First-principles data

* monoclinic CsRb2BiF6 [P21]: HSE06 computed bandgap energy 6.42 eV
* monoclinic WOCl3 [C2]: r2SCAN+U+rVV10 maximum altermagnetic spin splitting 0.24 eV, mean altermagnetic band splitting 0.073 eV, stabilization energy of the best altermagnetic state over the best non-altermagnetic state 0.0 meV per magnetic atom
* BaMoO3 [P4/mmm]: HSE06 bandgap calculated with the HSE06 hybrid functional 1.10 eV
* hexagonal YZn3N3 [P63/mmc]: HSE06 magnetization M 0.00 μ_B/atom
* cubic CsTaF6 [Fm-3m]: r2SCAN V/N 29.9 Å³/atom
* orthorhombic Sc2Ni [Pnma]: r2SCAN formation energy per atom -0.34 eV per atom
* La(OH)3·H2O [Pm]: r2SCAN+D4 ρ 3.78 g/cm^3
* CsSnVSe4 [P21]: PBE computed direct gap E_g^dir 1.30 eV